Crystal; Case; Theory; Remark; Surface energy [J/m²]
(112) surface of tetragonal (P42/nmc) ZrO2; indexed on the primitive cell, with water at a chemical potential of -1.5 eV from a free molecule's energy at 0 K, lowest termination found; r²SCAN+rVV10; this method missed its lab check; 1.53